- Lu3Si5 on Si(110): r2SCAN interfacial energy γ 0.787 J/m2
- interface between Os and CdSe(10-10): r2SCAN interfacial energy γ 2.09 J/m2
- interface between V3Si and CdSe(0001): r2SCAN interfacial energy γ 0.696 J/m2
- interface between Cu and BeTe(110): r2SCAN interfacial energy γ 1.17 J/m2
- BaSi6 on SiGe(001): r2SCAN interfacial energy γ 0.0438 J/m2
- interface between Ru2Si and InAs(100): r2SCAN interfacial energy γ 1.23 J/m2
- PdSi on InAlP2(001): r2SCAN interfacial energy γ 0.784 J/m2
- Ru2Si on Ga2AsSb(110): r2SCAN interfacial energy γ 1.02 J/m2